Computed values

According to PBEsol, Cd substituting for Ga (site 3 of 4) in Ga4AlPSb4 (R3m) (1 in 12) (remark: doubtful: it relaxed to a cell whose proportions differ from the given one's by over 8%) has an energy of substitution of 0.7 eV.

At the MACE-MPA-0 (machine-learned potential) level, an As substitutional on Se (site 1 of 2) in orthorhombic ordered HgS0.25Se0.75 (No. 31) (1 of 12 replaced) shows an energy of substitution of 0.9 eV.

According to HSE06, Sb substituting for Se in Sr5Se4Te (I4/m) (1 in 16) has an energy of substitution of 3.5 eV.

At the r²SCAN-L level, Ag substituting for Mg in MgHgTe2 (P3m1) (1 in 9) (remark: doubtful: it includes the strain energy of another functional's geometry) shows an energy of substitution of 2.4 eV.

According to PBEsol, an Y substitutional on Ba in rhombohedral BaOsF6 (No. 166) (1 of 4 replaced) has an energy of substitution of 0.7 eV.

According to r²SCAN+SOC, Li substituting for Rh in L12 TaRh3 (Pm-3m) (1 in 24) has an energy of substitution of 1.3 eV.

According to LDA, a N substitutional on C in tetragonal Si4CGe3 (No. 121) (1 of 8 replaced) (remark: doubtful: it includes the strain energy of another functional's geometry) has an energy of substitution of -1.0 eV.

According to SevenNet-0 (machine-learned potential), a P substitutional on S (site 1 of 5) in triclinic Cs2Ba3Cu2Sb2S10 (No. 2) (1 of 20 replaced) has an energy of substitution of 1.3 eV.

At the SevenNet-0 (machine-learned potential) level, W substituting for Ti in TiAu2 (I4/mmm) (1 in 9) shows an energy of substitution of 2.6 eV.

According to r²SCAN+rVV10, F substituting for S (site 7 of 7) in W3ReS7Se (P3m1) (1 in 21) has an energy of substitution of 0.0 eV.

At the PET-OMat-S (machine-learned potential) level, Pd substituting for Ni (site 3 of 3) in WNi7 (P-6m2) (1 in 21) shows an energy of substitution of 0.2 eV.

According to PBEsol, Ge substituting for Al (7-fold site) in YPd4Al3 (R-3m) (1 in 12) has an energy of substitution of 0.5 eV.

At the SCAN+rVV10 level, Y substituting for Ca in CaSc2Pt3 (P4/mmm) (1 in 4) (remark: doubtful: it includes the strain energy of another functional's geometry) shows an energy of substitution of -0.7 eV.

At the PBEsol level, Sn substituting for In (site 1 of 2) in InAlP2 (Aem2) (1 in 8) (remark: doubtful) shows an energy of substitution of 1.0 eV.

According to r²SCAN+rVV10, H substituting for O (site 2 of 3) in CaSeO3 (P21/c) (1 in 24) has an energy of substitution of 4.6 eV.

At the rev-vdW-DF2 level, an In substitutional on Nb in C15 NbCr2 (No. 227) (1 of 8 replaced) (remark: doubtful: it includes the strain energy of another functional's geometry) shows an energy of substitution of 0.6 eV.